First-principles data

[PBE] PuMg2Si2 (space group I4/mmm, No. 139): formation energy = -0.26 eV per atom